DFT results

BiRuS (P21/c) was studied in r²SCAN, where its valence band edge slope dE_v/dT at 300 K with fixed lattice parameters equals 0.13 meV/K, its zero-point renormalization of the valence band maximum at fixed lattice parameters equals 26 meV and its VBM renormalization at 300 K without thermal expansion equals 49 meV.

Within r2SCAN with spin–orbit coupling, electrons in CaAl2Si2-type Cd2BaAs2 (remark: The undoped crystal's own electrons and holes change the coefficient by 10 μV/K or more up to 10¹⁸ per cm³ at 900 K, and the second set's often at heavier doping and lower temperature too. Those values hang on the gap, and on giving electrons and holes the same relaxation time. r2SCAN usually makes a gap too narrow. HSE06 gives these bands a gap of 0.88 eV) is found to have a Seebeck coefficient at 300 K and a carrier concentration of 1e+18 cm⁻³ of -378 μV K⁻¹, a Seebeck coefficient at 300 K and a carrier concentration of 1e+19 cm⁻³ of -187 μV K⁻¹ and a Seebeck coefficient at 300 K and a carrier concentration of 1e+20 cm⁻³ of -46 μV K⁻¹.

Within r2SCAN+U and HSE06, Sr3Fe2TeO9 (P-3m1) is found to have a highest infrared-active longitudinal optical mode frequency of 788 1/cm.

Within r²SCAN, CsGa3 (I-4m2) is found to have a F_vib including zero-point energy at 50 K of 21 meV atom⁻¹, a F_vib including zero-point energy at 100 K of 14 meV atom⁻¹, a F_vib including zero-point energy at 200 K of -13 meV atom⁻¹, a F_vib including zero-point energy at 298 K of -51 meV atom⁻¹, a F_vib including zero-point energy at 600 K of -213 meV atom⁻¹ and a F_vib including zero-point energy at 1000 K of -488 meV atom⁻¹.